Formula  Symmetry  Theory  Remark  net magnetic moment μ [Bohr magnetons per atom]
TiV2Ni4Pt3  C2/m  DFT (r2SCAN)  -  0.00
CdScRe₃N₆  No. 146  DFT-PBE  -  0.00
YSb₂O₄Cl  No. 14  DFT-PBE  -  0.00
LiMn₂Cr₃O₈  No. 160  r2SCAN+U  -  0.50
KMn₃O₆  No. 40  DFT (r2SCAN)  -  0.00
Ni₂MnS₃  No. 193  DFT (r2SCAN)  -  0.00
VIr₃  No. 139  DFT-PBE  -  0.00
Na₂Ru(OH)₆  No. 2  r2SCAN+rVV10  -  0.00
PbGeO3  R-3  DFT-PBE  -  0.00
protactinium diphosphide  No. 129  DFT (r2SCAN)  -  0.00
Ra₂CrVO₆  No. 225  r2SCAN+U  -  0.00
NaMn2AsTe  P21/m  r2SCAN+rVV10  -  0.00
K₂SnTe₅  No. 140  HSEsol  -  0.00
TiOsZnSn  No. 216  DFT (r2SCAN)  -  0.00
CrGeO4  Cmmm  r2SCAN+U  -  0.33
NaCuZnTe₂  No. 119  DFT (r2SCAN)  -  0.00
CaIrAs  No. 198  DFT (r2SCAN)  -  0.00
Ba₂Bi  No. 139  DFT (r2SCAN)  -  0.00
Lu₂O₂(SeO₃)  No. 9  hybrid DFT (HSE06)  -  0.00
LaVS₃  No. 62  r2SCAN+rVV10  the magnetic order is undecided  0.40
tetraphosphorus hexasulfide  No. 11  r2SCAN+rVV10  -  0.00
BaGaPbH  P3m1  DFT (r2SCAN)  -  0.00
BaAlBO₄  No. 82  DFT (r2SCAN)  -  0.00
ZnGa₂SiSb₄  No. 82  HSE06+D3  -  0.00